Within HSE06@PBE, a GeS(11-20) slab (space group R3m) (film thickness 9.4 Å) is found to have a theoretical bandgap of 1.15 eV. In experiments on bulk GeS (Pnma), the band gap is 1.6 eV. a BaCP2(10-10) slab (space group R-3m) (film thickness 4.5 Å) was studied in DFT (PBE), where its theoretical bandgap equals 1.33 eV. Within HSE06@PBE, a Ge(001) slab (space group P43212) (3.6 Å film with H-terminated surfaces) is found to have a theoretical bandgap of 3.50 eV. Within DFT-LDA, Ti2Co3Ga (space group P63/mmc) is found to have a theoretical bandgap of 0.00 eV.